SrCoN (space group Pnma)
functional: r²SCAN
site moments (Co): 1.53 μB
site moments (N): 0.20 μB